Co4Rh2O9(0001) [P-3c1], non-spin-polarized by DFT (r2SCAN) -> ionization energy 5.17 eV